Calculated properties

With r²SCANh, we obtain for a neutral Rb-on-K antisite in Rb2KAg3Sb2 (R-3m) (32-atom cell) a calculated widest band gap in the vicinity of the Fermi level of 1.933 eV and a calculated HOMO-LUMO gap of 1.933 eV.
Calculations on potassium manganese chloride (P4/mbm) with WC (remark: not the ground state) yield a net magnetic moment μ of 1.00 μ_B/atom.
With HSE06+D3, we obtain for In2AlTe3 (C2/m) a calculated band gap Eg of 1.83 eV.
With WC, we obtain for the point defect Hg(Zn) in BaCaZnS3 (Cmcm) (substitution level 1/6) (remark: doubtful: it includes the strain energy of another functional's geometry) a substitutional energy of 1.30 eV.
Calculations on a neutral Sb vacancy (site 2 of 2) in Ga3PSb2 (R3) (24-atom cell) with HSE06 hybrid DFT yield a calculated HOMO-LUMO gap of 0.000 eV.
Calculations on the (110) Pt4Sn surface (I4/m) (thickness t = 8.9 Å) with MS0 yield a work function Φ of 4.99 eV.
Calculations on tin monoxide (P2_12_12_1) with r2SCAN meta-GGA yield a ΔHf of -1.29 eV/atom. Experimentally, SnO (P4/nmm) has a formation enthalpy of -66.8 kcal/mol (from crystalline Sn).
With r2SCAN meta-GGA, we obtain for Cr4AuGaC2 (P-6m2) (remark: without LO-TO splitting) a maximum zone-center phonon frequency (no LO-TO splitting) of 685 cm⁻¹.